Calculated properties

When an F atom (bonded to Hf; one of 3 alike) of intact adsorbed HfF4 on dehydrated amorphous SiO2 with strained, exposed Si sites and 1.4 free OH/nm² (θ = 0.69 nm⁻²) is calculated with HSE06 ΔSCF on r²SCAN+rVV10 geometries (remark: not checked against measurements; one small patch, and a learned potential made the glass; the surface is metastable, as it has a lower form; partly dissociated, with a bond stretched by over 18%; at best metastable, as a reacted form is lower), the F 1s binding energy minus that of F bonded to Hf in gaseous HfF4 is -1.73 eV. We ran PBEsol ΔSCF on r²SCAN+rVV10 geometries on an F atom (bonded to B; accepting an H bond from O; one of 3 alike) of intact adsorbed BF3 on amorphous Al2O3 with 7.2 OH per nm² (coverage 0.90 per nm²) (remark: not checked against measurements; one small patch, and a learned potential made the glass; the surface is metastable, as it has a lower form; a bond of the surface opens) and found that its F 1s binding energy minus that of F bonded to B in gaseous BF3 is -3.51 eV.